Simulation summary

r2SCAN molecular dynamics run on pristine W(100), one impact of a neutral 15 eV He atom, incident along the normal, on a line that passes 0.46 Å from W at the top and 1.80 Å from W 1.5 Å below the top, slab at 0 K (remark: one trajectory, not a mean) finished: greatest depth of the He (below the host's highest atom, negative above it) = -0.98 Å, closest approach of the projectile to any W atom = 1.13 Å, greatest recoil energy of any of the slab's W atoms = 0.87 eV